Simulation summary

NaSbN₂ [I4̄2d] | PET-MAD-S 1.6 (machine-learned potential) | elastic modulus C44: 57.77 GPa | highest Γ-point phonon frequency of the simulation cell: 776.9 cm⁻¹ | ν_VRH: 0.289 | polycrystalline longitudinal elastic wave velocity v_l: 4.984 km s⁻¹ | polycrystalline shear wave velocity: 2.713 km s⁻¹ | Debye temperature derived from elastic moduli: 360.9 K
Co₄NiSi₁₀ [R3̄m] | MACE-MPA-0 (machine-learned potential) | elastic modulus C44: 60.15 GPa | ν_VRH: 0.337